Computed values

HSE06 gives NiGe(001)/Ge(001) interface with P substituted for Ge (impurity sheet density 1.03×10¹⁴ cm⁻²) (remark: the contact is strongly strained; an idealized interface; the same calculation in r2SCAN failed its lab check) an energy with respect to the main interfacial site when replacing Ge in the germanium interior of 1.03 eV, an energy change on moving the impurity from the main interface site to a substitutional site in the third atomic layer of Ge of 0.14 eV, an energy to move the dopant from the main interface site to the Ge site in the third atomic layer of NiGe of -0.03 eV, a ΔE (replacing Ge in NiGe atomic layer 6, with respect to the main interface site) of 0.00 eV and an energy for Ge-site substitution in the NiGe interior with respect to the main interfacial site of 0.29 eV.
r2SCAN+rVV10 predicts that the aluminium diboride-structured YB₂ (101̄1)–RuAl (110) interface has a work of separation W_sep of 3.35 J m⁻², an adhesion energy W_ad (capped at twice the metal's surface energy) of 3.35 J m⁻², a contact angle (CA) of 76 ° and a film–substrate separation of 1.92 Å.